Calculated properties

| Compound | Symmetry | Functional | Result |
|---|---|---|---|
| La2AgGa | P4/mmm | r2SCAN | lanthanum 5d density of states at the Fermi energy per eV per lanthanum atom 0.72; lanthanum 4f density of states at the Fermi energy per eV per lanthanum atom 0.098; silver 4d density of states at the Fermi energy per eV per silver atom 0.041; gallium 4s density of states at the Fermi energy per eV per gallium atom 0.030; gallium 4p density of states at the Fermi energy per eV per gallium atom 0.44 |
| Ca2Ni15Al2 | R-3m | r2SCAN | plasma frequency ω_p 3.24 eV; v_F,rms 2.57 ×10⁵ m/s; interconnect figure of merit ρλ 15.2 ×10⁻¹⁶ Ω m²; ω_p,min 3.10 eV; largest intraband plasma frequency 3.31 eV; ρ_0λ along the best axis 15.2 ×10⁻¹⁶ Ω m² |